A Ga atom (neighbours O at 1.87, 1.87 and 1.90 Å; H at 1.77 Å; nearest metal Zn at 2.90 Å; 1.74 Å from the defect) at an O vacancy holding one H (charge 0; as H on metal; the missing O was bonded to 3 In and 1 Ga; nearest metals Ga at 1.7 Å, In at 2.0 Å, In at 2.3 Å, In at 2.5 Å and Ga at 3.4 Å) in InGaZnO4 in the amorphous phase was studied in HSE06 on r²SCAN geometries (remark: a learned potential made the glass; this form is never the stable one in HSE06), where its s-channel spin population in the atom's projector augmented-wave sphere equals 0.036 electrons, its on-site p spin magnetisation within the PAW radius equals 0.062 electrons and its d spin density integrated over the atom's PAW sphere equals 0.013 electrons.